Simulation summary

r²SCAN + one-dimensional multiphonon theory with HSE06 coupling predicts that a defect pair of W incorporated on the In sublattice and a Ga vacancy defect in ZnGaInO₄ (P2/m) (cation-ordered model, 6-fold O-coordinated In site, mean neighbour distance 2.19 Å, spin moment 0 μB at charge 0 and 1 μB at charge -1, higher-energy local minimum at charge 0) (remark: the same atoms are lower as another defect; one charge would lose its carrier to a band; other routes probably dominate; such values missed their lab check badly, and real capture can be far faster) has a hole trapping cross-section at 300 K, direct multiphonon mechanism, trap charge -1 before capture of 6.7e-20 cm².
HISS + one-dimensional multiphonon theory with HSE06 coupling gives a defect pair of a C antisite on the Si site and P incorporated on the Si sublattice in 4H-SiC (Si(k) and Si(k) sites, total magnetization 0 μ_B (q = +1) and 1 μ_B (q = 0)) (remark: one charge is never the lowest (negative U); from an extrapolated curve; other routes probably dominate; such values missed their lab check badly, and real capture can be far faster) a direct non-radiative multiphonon capture cross-section for electrons at 300 K, defect initially in charge state +1 of 6.7e-19 cm².
HISS + one-dimensional multiphonon theory with HSE06 coupling predicts that a defect pair of substitutional Al and a Fe interstitial defect in diamond cubic Si (Fd3̄m) (spin-polarized, total moment 4 μB at charge state +1 and 3 μB at charge state 0) (remark: from an extrapolated curve; such values missed their lab check badly, and real capture can be far faster) has a hole trapping cross-section at 300 K, direct multiphonon mechanism, trap charge 0 before capture of 1.2e-16 cm².